First-principles data

gas-phase ion-pair formation e⁻ + SnEtCl → SnEt⁺ + Cl⁻ + e⁻ / CCSD(T)//ωB97X-D3(BJ) (remark: not checked against measurements) / 0 K thermochemical limit for the reaction: 7.15 eV
loss of F⁻ from CFBrI on gas-phase electron attachment to leave neutral CBrI / r²SCAN-D4//ωB97X-D3(BJ) (remark: not checked against measurements) / 0 K thermochemical limit for the reaction: 1.16 eV
the gas-phase ion-pair formation e⁻ + Pt(cod) → Pt⁻ + cod⁺ + e⁻, cod: 1,5-cyclooctadiene / PBE0-D3(BJ)//ωB97X-D3(BJ) (remark: not checked against measurements) / 0 K thermochemical limit for the reaction: 8.96 eV
appearance of F⁺ from gaseous IrOF4 under electron impact (co-products: IrOF3 + 2 e⁻) / r²SCAN-D4//ωB97X-D3(BJ) (remark: not checked against measurements) / 0 K thermochemical limit for the reaction: 20.43 eV
e + AlF2I → I + AlF2+ + 2e (dissociative ionization, gas phase) / ωB97M-V//ωB97X-D3(BJ) (remark: not checked against measurements) / 0 K thermochemical limit for the reaction: 12.03 eV
appearance of I⁺ from gaseous SiBrI3 under electron impact (co-products: SiBrI2 + 2 e⁻) / CCSD(T)//ωB97X-D3(BJ) (remark: not checked against measurements) / 0 K thermochemical limit for the reaction: 13.05 eV
reaction TiF2Cl2(g) + e⁻ → TiFCl2⁺(g) + F⁻(g) + e⁻ / B2GP-PLYP-D3(BJ)//ωB97X-D3(BJ) (remark: not checked against measurements) / 0 K thermochemical limit for the reaction: 11.19 eV
gas-phase dissociative electron attachment e⁻ + Hf(NH2)(NMe2)3 → Hf(NMe2)3⁻ + NH2 / ωB97M-V//ωB97X-D3(BJ) (remark: not checked against measurements) / 0 K thermochemical limit for the reaction: 4.57 eV
gas-phase Cl⁺ formation via e⁻ + VCl → V + Cl⁺ + 2e⁻ / CCSD(T)//ωB97X-D3(BJ) (remark: not checked against measurements; a ground state's spin is unsure) / 0 K thermochemical limit for the reaction: 17.04 eV
the gas-phase dissociative ionization e⁻ + SnMe3(vinyl) → SnMe3 + C2H3⁺ + 2 e⁻ / CCSD(T)//ωB97X-D3(BJ) (remark: not checked against measurements) / 0 K thermochemical limit for the reaction: 11.99 eV
appearance of F⁺ from gaseous SiFI3 under electron impact (co-products: SiI3 + 2 e⁻) / ωB97M-V//ωB97X-D3(BJ) (remark: not checked against measurements) / 0 K thermochemical limit for the reaction: 23.61 eV
loss of H⁻ from SnH2I on gas-phase electron attachment to leave neutral SnHI / CCSD(T)//ωB97X-D3(BJ) (remark: not checked against measurements) / 0 K thermochemical limit for the reaction: 0.87 eV